{"compound": "TaCu2", "space_group": "I4/mmm", "method": "SG4", "frequency of the lowest Γ-point optical mode (negative values denote imaginary frequencies) [1/cm]": 142.0}
{"compound": "ZrIr6Al", "space_group": "P4/mmm", "system": "+2% uniaxial strain along [001]", "method": "M06-SX", "theoretical band-gap energy [eV]": 0.00}
{"compound": "Sn₇SSe₅Te", "space_group": "R3m", "system": "on the lattice of Ge7SSe5Te", "method": "PBEsol", "density of states within about 0.4 eV of the Fermi energy [states/eV per atom]": 0.162}
{"compound": "Ti7Mo6", "space_group": "R-3m", "system": "+1.5% biaxial strain in the (0001) plane, other dimensions held", "method": "EAM (force field)", "strain energy [meV atom⁻¹]": 6.419, "mean in-plane stress σ∥ (positive = tensile) [GPa]": 3.715}
{"compound": "SrTe₃", "space_group": "P-42₁m", "method": "WC", "orientationally averaged effective hole mass (harmonic average) [mₑ]": 0.681}
{"compound": "La₂NiLiGe₄", "space_group": "Amm2", "method": "PET-OMat-S (machine-learned potential)", "formation energy per atom [eV per atom]": -0.73}
{"compound": "LaScOSe₂", "space_group": "P4/nmm", "method": "PBEsol", "formation energy per atom [eV per atom]": -2.40}
{"compound": "Ca3Cu2Hg2P4", "space_group": "P-3m1", "method": "BEEF-vdW", "GH [GPa]": 33.00, "isotropic Young's modulus in the Voigt–Reuss–Hill (VRH) scheme [GPa]": 82.92, "elastic constant C11 [GPa]": 129.7, "elastic constant C12 [GPa]": 41.58, "elastic constant C13 [GPa]": 27.67}